PBEsol run on Au4InGa2 intermetallic, film with its surfaces parallel to the (10-11) planes, ≈11-Å-thick layer with the outermost Ga substituted by Sn, indices in the ordered crystal's lattice basis finished: computed band gap = 0.00 eV
HSE06 run on HfTiAg10 intermetallic (I4/mmm, No. 139) finished: ΔH_f = 0.07 eV/atom
PBEsol run on magnesium thallium manganese fluoride (MgTl2MnF6) (Fm-3m, No. 225), chlorine substitutional on fluorine, 1/18 substitution finished: computed largest energy gap near the Fermi level = 1.846 eV, computed energy gap between occupied and unoccupied states = 1.846 eV
HSE06 run on β-WSi2, scandium substitutional on tungsten, 1/9 substitution finished: computed energy gap between occupied and unoccupied states = 0.000 eV
r²SCAN run on rubidium lithium tin chloride (RbLiSnCl6) (P312, No. 149) finished: electron effective mass = 1.11 m_e
HSE06 run on titanium aluminum nitride (TiAlN) (I-4m2, No. 119), neutral titanium-site vacancy, 30 atoms per supercell, pure elements as reference (remark: doubtful: it includes the strain energy of another functional's geometry) finished: formation energy E_f = 1.97 eV
PBEsol run on SrNiSn2Pb intermetallic (Imm2, No. 44) finished: V/N = 24.9 Å3/atom
HSEsol run on potassium iron chloride (KFeCl4) (P21/c, No. 14), (001) slab, 9.7 Å thin film finished: maximum spin magnetic moment on a single atom = 4.013 Bohr magnetons
MACE-MPA-0 (machine-learned potential) run on TiIrPt intermetallic (P63/mmc, No. 194), (11-20) slab, 8.7 Å thin film finished: surface energy = 1.93 J m-2
PBEsol run on Ba2Ir3O9 (I23), La substituting for Ba, 1 in 4 finished: DOS within ~0.4 eV of E_F = 0.579 states/eV per atom
r²SCAN+rVV10 run on Hf2AgZn2 intermetallic (P4/mbm, No. 127) finished: ΔH_f = -0.17 eV/atom
MS2 run on TeSeO4 (Ima2, No. 46) finished: electron effective mass = 0.53 m_e
r²SCAN run on TaIr intermetallic (Pmma, No. 51), germanium substitutional on iridium (site 1 of 2), 1/12 substitution finished: DOS within ~0.4 eV of E_F = 0.690 states/eV per atom
optB86b-vdW run on TiVMoCo intermetallic (P4mm, No. 99), (110) slab, 6.4 Å thin film finished: computed band gap = 0.00 eV
r²SCAN run on Ag3CuIn intermetallic (Pnma, No. 62), (100) slab, 3.5 Å thin film finished: DOS within ~0.2 eV of E_F = 0.438 states/eV per atom
GFN1-xTB (tight binding) run on GeSiC (I-4m2, No. 119), arsenic substitutional on silicon, 1/10 substitution finished: DOS within ~0.4 eV of E_F = 0.125 states/eV per atom
HSE06 run on Ti6Al7 intermetallic (R-3m, No. 166), neutral titanium-site vacancy (16-fold site), 52 atoms per supercell finished: DOS within ~0.4 eV of E_F = 0.414 states/eV per atom
HSE06 run on wurtzite-derived Mg2SbN3(110) (Cmc21, No. 36), 15.4 Å thin film finished: computed band gap = 2.44 eV
r²SCAN run on Mn3FeB3C (Pm, No. 6) finished: magnetic moment = 1.20 Bohr magnetons per atom
EV93 run on yttrium manganese aluminum sulfide (YMnAlS4) (Imma, No. 74) (remark: not the ground state) finished: maximum spin magnetic moment on a single atom = 4.368 Bohr magnetons
PBEsol run on Mg2MnSe3 (Imm2), (100) surface, 8.4 Å film (remark: not the ground state) finished: maximum spin magnetic moment on a single atom = 4.259 Bohr magnetons
LDA run on Ti5MoCu2 intermetallic (I4/mmm, No. 139) finished: DOS within ~0.4 eV of E_F = 1.335 states/eV per atom
PBEsol run on Co2B (I4/mcm), Ge substituting for Co, 1 in 16 finished: ΔE_sub = 0.66 eV
r²SCAN run on TaNbAsP (P1, No. 1), neutral arsenic-on-phosphorus antisite (site 1 of 2), 24 atoms per supercell, pure elements as reference finished: formation energy E_f = 0.72 eV